crystal & space group & theory & result \\
\hline
Cs$_{2}$MnNbSe$_{4}$ & Fddd, no. 70 & r2SCAN+rVV10 & nearest neighbours (Nb–Se) 2.45 Å; nearest neighbours (Mn–Se) 2.51 Å; nearest neighbours (Cs–Se) 3.66 Å \\
AgS$_{8}$V$_{4}$ & F-43m, no. 216 & r2SCAN & nearest neighbours (V–S) 2.34 Å; nearest neighbours (Ag–S) 2.40 Å \\
Fr2NaSbCl6 & Fm-3m & r2SCAN+rVV10 & nearest neighbours (Sb–Cl) 2.64 Å; nearest neighbours (Na–Cl) 2.72 Å; nearest neighbours (Fr–Cl) 3.80 Å \\
HfNi$_{2}$Ti & R-3m, no. 166 & r2SCAN & nearest neighbours (Ti–Ni) 2.48 Å; nearest neighbours (Hf–Ni) 2.61 Å \\
KTlPo2 & I4/mcm & r2SCAN+rVV10 & nearest neighbours (Tl–Po) 3.00 Å; nearest neighbours (K–Po) 3.71 Å \\
Ir2ZnSn2 & P-3m1 & r2SCAN & nearest neighbours (Ir–Zn) 2.68 Å; nearest neighbours (Ir–Sn) 2.69 Å \\
N$_{2}$STi$_{3}$ & P6$_{3}$/mmc, no. 194 & r2SCAN & nearest neighbours (Ti–N) 2.12 Å; nearest neighbours (Ti–S) 2.46 Å \\
Na$_{3}$S$_{3}$Sb & P2$_{1}$3, no. 198 & r2SCAN & nearest neighbours (Sb–S) 2.44 Å; nearest neighbours (Na–S) 2.86 Å \\
BiEu$_{2}$K$_{2}$Sb & P4mm, no. 99 & r2SCAN+rVV10 & nearest neighbours (Eu–Sb) 3.25 Å; nearest neighbours (Eu–Bi) 3.30 Å; nearest neighbours (K–Bi) 3.52 Å; nearest neighbours (K–Sb) 3.52 Å \\
GaIrLaN & P4/nmm, no. 129 & r2SCAN & nearest neighbours (Ga–N) 1.93 Å; nearest neighbours (La–N) 2.34 Å; nearest neighbours (Ir–Ga) 2.45 Å \\
Ag$_{5}$La$_{6}$Sb & Immm, no. 71 & r2SCAN & nearest neighbours (La–Ag) 3.21 Å; nearest neighbours (La–Sb) 3.32 Å \\
Ca5Cr3O13 & P1 & r2SCAN+U & nearest neighbours (Cr–O) 1.63 Å; nearest neighbours (Ca–O) 2.14 Å \\
Bi$_{4}$Ce$_{3}$Pt$_{3}$ & I-43d, no. 220 & r2SCAN+rVV10 & nearest neighbours (Pt–Bi) 2.82 Å; nearest neighbours (Ce–Pt) 3.07 Å \\
BaCuZn$_{2}$ & R-3m, no. 166 & r2SCAN & nearest neighbours (Cu–Zn) 2.52 Å; nearest neighbours (Ba–Zn) 3.32 Å \\
C$_{10}$H$_{16}$O$_{5}$ & P2$_{1}$, no. 4 & r2SCAN+rVV10 & nearest neighbours (H–O) 0.99 Å; nearest neighbours (C–H) 1.09 Å; nearest neighbours (C–O) 1.21 Å \\
Ag6ReCl12 & R-3 & r2SCAN+rVV10 & nearest neighbours (Re–Cl) 2.33 Å; nearest neighbours (Ag–Cl) 2.50 Å \\
GeInS$_{5}$Ta & P-1, no. 2 & r2SCAN & nearest neighbours (Ge–S) 2.21 Å; nearest neighbours (Ta–S) 2.32 Å; nearest neighbours (In–S) 2.83 Å \\
Ba2Ti6O11N2 & Cm & r2SCAN & nearest neighbours (Ti–O) 1.81 Å; nearest neighbours (Ti–N) 1.93 Å; nearest neighbours (Ba–O) 2.67 Å \\
Y2CuAl & Amm2 & r2SCAN & nearest neighbours (Cu–Al) 2.63 Å; nearest neighbours (Y–Al) 3.04 Å; nearest neighbours (Y–Cu) 3.04 Å \\
La3In4 & Immm & r2SCAN & nearest neighbours (In–In) 2.76 Å; nearest neighbours (La–In) 3.40 Å \\
As$_{2}$CaO$_{8}$Zr & C2/m, no. 12 & r2SCAN & nearest neighbours (As–O) 1.64 Å; nearest neighbours (Zr–O) 2.04 Å; nearest neighbours (Ca–O) 2.32 Å \\
Nb2Cr4Si3C3 & C2/c & r2SCAN & nearest neighbours (Cr–C) 1.96 Å; nearest neighbours (Nb–C) 2.20 Å; nearest neighbours (Cr–Si) 2.49 Å \\
Pt$_{8}$RhV$_{2}$ & C2/m, no. 12 & r2SCAN & nearest neighbours (V–Pt) 2.66 Å; nearest neighbours (Rh–Pt) 2.75 Å \\
Ni$_{2}$P$_{3}$Zr$_{2}$ & C2/m, no. 12 & r2SCAN & nearest neighbours (Ni–P) 2.21 Å; nearest neighbours (Zr–P) 2.63 Å \\